Simulation summary

MoN (molybdenum mononitride) [Pnma], migration of the carbon interstitial, in its equilibrium configuration C kicks out a host N atom and occupies its site by r²SCAN+rVV10 on rescaled r²SCAN geometries (remark: not checked against measurements; a lower path may have been missed; reaching this path from the most stable site may cost more) → Em in the (100) plane (w/o ZPE) 3.23 eV, ZPE-corrected (100) in-plane migration barrier (ZPE from r2SCAN) 3.21 eV